ReO₂I₂ in P4/mmm, #123
functional: r²SCAN+rVV10
magnetic moment per atom: 0.00 μB/atom

LiMg₂Cu₃ in Cmmm, #65
functional: r2SCAN meta-GGA
magnetic moment per atom: 0.00 μB/atom

CaPbBr₄ in C2/m, #12
functional: r²SCAN+rVV10
magnetic moment per atom: 0.00 μB/atom

NaCa3OsO6 in R-3c
functional: r2SCAN meta-GGA
magnetic moment per atom: 0.00 μB/atom

CaCoH3 in Pm-3m
functional: GGA-PBE
magnetic moment per atom: 0.00 μB/atom

CaMg(CO3)2 in R32
functional: r2SCAN meta-GGA
magnetic moment per atom: 0.00 μB/atom

Sr₃SCl₄ in P3m1, #156
functional: r2SCAN meta-GGA
magnetic moment per atom: 0.00 μB/atom

RbMgAuS2 in Cmme
functional: HSEsol
magnetic moment per atom: 0.00 μB/atom